Simulation summary

AMSET without the carriers' screening of phonons (r2SCAN's bands fitted to HSE06's, with spin-orbit coupling) run on CdSb2 (P21/c) finished: thermoelectric power from AMSET for 10¹⁹ holes/cm³ at 600 K = 309 μV/K, polar optical phonon scattering rate of holes in the pure crystal at 600 K = 41.0 per ps
AMSET without the carriers' screening of phonons (r2SCAN's bands fitted to HSE06's, with spin-orbit coupling) run on Ta2Au3Cu3Se8 (R3m), temperature: 600, bands: hse06, carriers: holes, doping: 19 finished: thermoelectric power from AMSET for 10¹⁹ holes/cm³ at 600 K = 484 μV/K, AMSET power factor S²σ at optimal hole doping at 600 K = 29.3 μW/(cm K²), maximum p-type power factor along the best axis at 600 K from AMSET = 32.1 μW/(cm K²), ratio of the maximum p-type power factor along the best axis to the worst-axis power factor at the same carrier concentration (AMSET, 600 K) = 1.4, p-type zT_max at 600 K for an assumed κ_lat = 1.09
AMSET without the carriers' screening of phonons (r2SCAN's bands fitted to HSE06's, with spin-orbit coupling) run on SnZrTe3 (Fddd), temperature: 600, bands: hse06, carriers: holes, doping: 19 finished: thermoelectric power from AMSET for 10¹⁹ holes/cm³ at 600 K = 415 μV/K, AMSET power factor S²σ at optimal hole doping at 600 K = 15.2 μW/(cm K²), maximum p-type power factor along the best axis at 600 K from AMSET = 21.9 μW/(cm K²), ratio of the maximum p-type power factor along the best axis to the worst-axis power factor at the same carrier concentration (AMSET, 600 K) = 3.0, p-type zT_max at 600 K for an assumed κ_lat = 0.69
AMSET without the carriers' screening of phonons (r2SCAN's bands fitted to HSE06's, with spin-orbit coupling) run on Au3Sc2YSb4 (I-42d), temperature: 600, bands: hse06, carriers: holes, doping: 19 finished: thermoelectric power from AMSET for 10¹⁹ holes/cm³ at 600 K = 545 μV/K, AMSET power factor S²σ at optimal hole doping at 600 K = 53.5 μW/(cm K²), maximum p-type power factor along the best axis at 600 K from AMSET = 55.1 μW/(cm K²), ratio of the maximum p-type power factor along the best axis to the worst-axis power factor at the same carrier concentration (AMSET, 600 K) = 1.1, p-type zT_max at 600 K for an assumed κ_lat = 1.81
AMSET without the carriers' screening of phonons (r2SCAN's bands fitted to HSE06's, with spin-orbit coupling) run on stannite ZnCu2SiTe4 (I-42m), temperature: 600, bands: hse06, carriers: holes, doping: 19 finished: thermoelectric power from AMSET for 10¹⁹ holes/cm³ at 600 K = 346 μV/K, AMSET power factor S²σ at optimal hole doping at 600 K = 29.4 μW/(cm K²), maximum p-type power factor along the best axis at 600 K from AMSET = 29.9 μW/(cm K²), ratio of the maximum p-type power factor along the best axis to the worst-axis power factor at the same carrier concentration (AMSET, 600 K) = 1.1, p-type zT_max at 600 K for an assumed κ_lat = 1.00
AMSET without the carriers' screening of phonons (r2SCAN's bands fitted to HSE06's, with spin-orbit coupling) run on In4S3 (C2/m), temperature: 600, bands: hse06, carriers: holes, doping: 19 finished: thermoelectric power from AMSET for 10¹⁹ holes/cm³ at 600 K = 342 μV/K, AMSET power factor S²σ at optimal hole doping at 600 K = 2.1 μW/(cm K²), maximum p-type power factor along the best axis at 600 K from AMSET = 2.5 μW/(cm K²), ratio of the maximum p-type power factor along the best axis to the worst-axis power factor at the same carrier concentration (AMSET, 600 K) = 2.4, p-type zT_max at 600 K for an assumed κ_lat = 0.12
AMSET without the carriers' screening of phonons (r2SCAN's bands fitted to HSE06's, with spin-orbit coupling) run on AgInS2 (Pna21), temperature: 600, bands: hse06, carriers: holes, doping: 19 finished: thermoelectric power from AMSET for 10¹⁹ holes/cm³ at 600 K = 467 μV/K, AMSET power factor S²σ at optimal hole doping at 600 K = 8.2 μW/(cm K²), maximum p-type power factor along the best axis at 600 K from AMSET = 10.4 μW/(cm K²), ratio of the maximum p-type power factor along the best axis to the worst-axis power factor at the same carrier concentration (AMSET, 600 K) = 1.5, p-type zT_max at 600 K for an assumed κ_lat = 0.39
AMSET without the carriers' screening of phonons (r2SCAN's bands fitted to HSE06's, with spin-orbit coupling) run on MgSb2Te4 (R-3m), temperature: 600, bands: hse06, carriers: holes, doping: 19 finished: thermoelectric power from AMSET for 10¹⁹ holes/cm³ at 600 K = 275 μV/K, AMSET power factor S²σ at optimal hole doping at 600 K = 19.4 μW/(cm K²), maximum p-type power factor along the best axis at 600 K from AMSET = 21.1 μW/(cm K²), ratio of the maximum p-type power factor along the best axis to the worst-axis power factor at the same carrier concentration (AMSET, 600 K) = 1.1, p-type zT_max at 600 K for an assumed κ_lat = 0.29
AMSET without the carriers' screening of phonons (r2SCAN's bands fitted to HSE06's, with spin-orbit coupling) run on ScAsTe3 (C2/m), temperature: 600, bands: hse06, carriers: holes, doping: 19 finished: thermoelectric power from AMSET for 10¹⁹ holes/cm³ at 600 K = 291 μV/K, AMSET power factor S²σ at optimal hole doping at 600 K = 10.4 μW/(cm K²), maximum p-type power factor along the best axis at 600 K from AMSET = 29.7 μW/(cm K²), ratio of the maximum p-type power factor along the best axis to the worst-axis power factor at the same carrier concentration (AMSET, 600 K) = 19.4, p-type zT_max at 600 K for an assumed κ_lat = 0.44
AMSET without the carriers' screening of phonons (r2SCAN's bands fitted to HSE06's, with spin-orbit coupling) run on tetragonal chalcocite (Cu2S), temperature: 600, bands: hse06, carriers: holes, doping: 19 finished: thermoelectric power from AMSET for 10¹⁹ holes/cm³ at 600 K = 570 μV/K, AMSET power factor S²σ at optimal hole doping at 600 K = 37.4 μW/(cm K²), maximum p-type power factor along the best axis at 600 K from AMSET = 53.0 μW/(cm K²), ratio of the maximum p-type power factor along the best axis to the worst-axis power factor at the same carrier concentration (AMSET, 600 K) = 6.6, p-type zT_max at 600 K for an assumed κ_lat = 1.20
AMSET without the carriers' screening of phonons (r2SCAN's bands fitted to HSE06's, without spin-orbit coupling) run on ZnCdSbAs (P212121), temperature: 600, bands: hse06, carriers: holes, doping: 19 finished: thermoelectric power from AMSET for 10¹⁹ holes/cm³ at 600 K = 298 μV/K, AMSET power factor S²σ at optimal hole doping at 600 K = 26.4 μW/(cm K²), maximum p-type power factor along the best axis at 600 K from AMSET = 32.0 μW/(cm K²), ratio of the maximum p-type power factor along the best axis to the worst-axis power factor at the same carrier concentration (AMSET, 600 K) = 1.8, p-type zT_max at 600 K for an assumed κ_lat = 0.91
AMSET without the carriers' screening of phonons (r2SCAN's bands fitted to HSE06's, with spin-orbit coupling) run on Au2InGaTe4 (I-4) finished: thermoelectric power from AMSET for 10¹⁹ holes/cm³ at 600 K = 467 μV/K, polar optical phonon scattering rate of holes in the pure crystal at 600 K = 118.4 per ps